- Na2 O13 Ti6 (C2/m), neutral oxygen vacancy (VO) (site 2 of 7), 42-atom cell, from the pure elements: PBEsol (remark: doubtful) formation energy 5.6 eV
- Cd3 S2 Te2 Zn1 (P3m1), neutral antisite cadmium on the tellurium sublattice (CdTe) (next to 4 Cd), 32-atom cell, from the pure elements: HSE06 (remark: doubtful: it includes the strain energy of another functional's geometry) formation energy 3.1 eV